* Ti_6 adsorbed on TMS-functionalized α-cristobalite SiO<sub>2</sub>(101) (2.4 O-TMS and 2.4 OH groups per nm²), lowest-energy 2D structure, lying flat: r²SCAN+rVV10 (remark: may include a change of the surface itself; an atom lies within the surface; the program warned about an electronic state; the flat form may be barely stable, or a saddle; the flat form isn't level) shortest Ti-Ti distance within the cluster 2.23 Å, shortest distance to a surface H atom 2.03 Å, net Bader charge on the cluster 3.36 e, net Hirshfeld spin moment on the cluster 1.9 μB, adhesion energy against the free cluster frozen in this shape (positive if bound) 4.45 eV